Computed values

compound & theory & remark & log10 of the desorption rate constant in s⁻¹ (200 °C) & log10 of the desorption rate constant in s⁻¹ (300 °C) & log10 of the desorption rate constant in s⁻¹ (400 °C) \\
\hline
CH2CHCHCH2(ads) on TiN(100) with N/Ti termination & detailed balance with unit sticking on optB88-vdW//rev-vdW-DF2 & the same calculation in rev-vdW-DF2 missed its lab check on binding energies & 4.9 & 7.1 & 8.7 \\
ZrI4 adsorbed on Si-terminated ZrSi2(021) (axes c < a < b) & detailed balance with unit sticking on RPBE//rev-vdW-DF2 & the same calculation in rev-vdW-DF2 missed its lab check on binding energies; some starts fell apart, so it may be short-lived & 11.9 & 12.8 & 13.4 \\
BH2OC(CH3)(CHC(CH3)(O)) adsorbed on the Pt (111) facet & detailed balance with unit sticking on r2SCAN+rVV10//rev-vdW-DF2 & the same calculation in rev-vdW-DF2 missed its lab check on binding energies & 8.0 & 9.8 & 11.0 \\
SiCl2 adsorbed on the Cu (111) facet & detailed balance with unit sticking on RPBE//rev-vdW-DF2 & the same calculation in rev-vdW-DF2 missed its lab check on binding energies & 4.5 & 6.5 & 7.9 \\
adsorbed O2 on Ni–Si-terminated NiSi(010) (lattice constants ordered b < a < c) & detailed balance with unit sticking on r2SCAN+rVV10//rev-vdW-DF2 & the same calculation in rev-vdW-DF2 missed its lab check on binding energies; some starts fell apart, so it may be short-lived & -19.4 & -13.2 & -8.8 \\
CH3NCH2(ads) on CoAl(110) with Al/Co termination & detailed balance with unit sticking on rev-vdW-DF2 & this method missed its lab check on binding energies & -3.0 & 0.7 & 3.2 \\
N2H4 adsorbed on the Rh (211) facet & detailed balance with unit sticking on optB88-vdW//rev-vdW-DF2 & the same calculation in rev-vdW-DF2 missed its lab check on binding energies & -1.0 & 2.1 & 4.2 \\
ring fragment cyclo[CH(SiI3)CHCHCHCH] adsorbed on the Si-terminated CoSi2(111) facet & detailed balance with unit sticking on rev-vdW-DF2 & this method missed its lab check on binding energies & 8.3 & 10.3 & 11.6 \\
CH3NCH2 adsorbed on the Si-terminated NiSi2(111) surface & detailed balance with unit sticking on optB88-vdW//rev-vdW-DF2 & the same calculation in rev-vdW-DF2 missed its lab check on binding energies & 3.2 & 5.7 & 7.4 \\
NH3 adsorbed on the Mo (110) facet & detailed balance with unit sticking on optB88-vdW//rev-vdW-DF2 & the same calculation in rev-vdW-DF2 missed its lab check on binding energies & 4.3 & 6.2 & 7.5 \\
SiH3F adsorbed on the Si-terminated Mo3Si(110) surface & detailed balance with unit sticking on optB88-vdW//rev-vdW-DF2 & the same calculation in rev-vdW-DF2 missed its lab check on binding energies & 2.3 & 4.8 & 6.6 \\
Al(CH3CH(CH2)CH3)F2(ads) on RuAl(100) with outermost Al layer & detailed balance with unit sticking on r2SCAN+rVV10//rev-vdW-DF2 & the same calculation in rev-vdW-DF2 missed its lab check on binding energies & -11.6 & -6.4 & -2.8 \\
CpH adsorbed on Si-terminated tetragonal MoSi2(112) & detailed balance with unit sticking on rev-vdW-DF2 & this method missed its lab check on binding energies & -0.4 & 2.9 & 5.1 \\
CH3C(CH2)CH3(ads) on NiAl(110) with Al/Ni termination & detailed balance with unit sticking on optB88-vdW//rev-vdW-DF2 & the same calculation in rev-vdW-DF2 missed its lab check on binding energies & 10.2 & 11.1 & 11.7 \\
CH3NCH2(ads) on CoSi(100) with Co/Si termination & detailed balance with unit sticking on optB88-vdW//rev-vdW-DF2 & the same calculation in rev-vdW-DF2 missed its lab check on binding energies & -0.6 & 2.7 & 4.9 \\
TiI3 on the silicon-terminated (021) surface of C49-phase TiSi2 (lattice parameters a < c < b) & detailed balance with unit sticking on rev-vdW-DF2 & this method missed its lab check on binding energies & -13.6 & -8.1 & -4.3 \\
AlHF2 adsorbed on the Ir (111) facet & detailed balance with unit sticking on optB88-vdW//rev-vdW-DF2 & the same calculation in rev-vdW-DF2 missed its lab check on binding energies; a bond is so stretched that an adsorbate may be little more than its pieces & -9.5 & -5.0 & -1.9 \\
CH3C(CH2)NH2 adsorbed on Mo/N-terminated β-Mo2N(001) & detailed balance with unit sticking on optB88-vdW//rev-vdW-DF2 & the same calculation in rev-vdW-DF2 missed its lab check on binding energies & -4.1 & -0.1 & 2.6 \\
CH2CHCHCCCH2(ads) on IrAl(110) with Al/Ir termination & detailed balance with unit sticking on r2SCAN+rVV10//rev-vdW-DF2 & the same calculation in rev-vdW-DF2 missed its lab check on binding energies & -21.8 & -14.4 & -9.3 \\
CH3CHCH2* on the N-terminated ε-TaN(10-11) surface & detailed balance with unit sticking on r2SCAN+rVV10//rev-vdW-DF2 & the same calculation in rev-vdW-DF2 missed its lab check on binding energies & -7.0 & -2.6 & 0.4 \\
H2 adsorbed on Si-terminated IrSi(011) (axes b < a < c) & detailed balance with unit sticking on optB88-vdW//rev-vdW-DF2 & the same calculation in rev-vdW-DF2 missed its lab check on binding energies & 11.7 & 11.6 & 11.6 \\
SiF(CH3)3 adsorbed on the Ru (0001) facet & detailed balance with unit sticking on rev-vdW-DF2 & this method missed its lab check on binding energies & 11.3 & 11.9 & 12.4 \\
CH3Cl adsorbed on Si-terminated TaSi2(10-12) & detailed balance with unit sticking on optB88-vdW//rev-vdW-DF2 & the same calculation in rev-vdW-DF2 missed its lab check on binding energies & 12.1 & 12.6 & 12.9 \\
CH3I adspecies on the Si termination of tetragonal WSi2(112) & detailed balance with unit sticking on r2SCAN+rVV10//rev-vdW-DF2 & the same calculation in rev-vdW-DF2 missed its lab check on binding energies & 9.1 & 10.0 & 10.6 \\
Al(N(CH3)2)2(CH3) adsorbed on Al-terminated Al3Ti(110) & detailed balance with unit sticking on RPBE//rev-vdW-DF2 & the same calculation in rev-vdW-DF2 missed its lab check on binding energies & 9.7 & 11.5 & 12.8 \\
Ru(CO)4 on CsCl-type RuSi(110) terminated by both Ru and Si & detailed balance with unit sticking on r2SCAN+rVV10//rev-vdW-DF2 & the same calculation in rev-vdW-DF2 missed its lab check on binding energies & -20.6 & -13.9 & -9.2 \\
Al(N(CH3)2)2F adsorbed on Al/Rh-terminated RhAl(110) & detailed balance with unit sticking on optB88-vdW//rev-vdW-DF2 & the same calculation in rev-vdW-DF2 missed its lab check on binding energies & -10.3 & -5.1 & -1.5 \\
CH2CHCHCHCCH adspecies on the Al termination of CuAl2(001) (theta phase) & detailed balance with unit sticking on RPBE//rev-vdW-DF2 & the same calculation in rev-vdW-DF2 missed its lab check on binding energies & 0.4 & 3.9 & 6.3 \\
CH2CHCCH adsorbed on the Al-terminated Al3Ta(110) surface & detailed balance with unit sticking on RPBE//rev-vdW-DF2 & the same calculation in rev-vdW-DF2 missed its lab check on binding energies & 7.1 & 9.3 & 10.8 \\
atomic Cl adsorbed on Si-terminated Mo5Si3(110) & detailed balance with unit sticking on r2SCAN+rVV10//rev-vdW-DF2 & the same calculation in rev-vdW-DF2 missed its lab check on binding energies & -27.1 & -19.9 & -14.8 \\
SiCl3CH3* on the Si-terminated RhSi(011) surface (MnP structure type, axes b < a < c) & detailed balance with unit sticking on rev-vdW-DF2 & this method missed its lab check on binding energies & 11.6 & 12.3 & 12.8 \\
Si2Cl6 on Si-terminated TiSi(210) (b < c < a setting) & detailed balance with unit sticking on rev-vdW-DF2 & this method missed its lab check on binding energies & 7.4 & 9.1 & 10.2 \\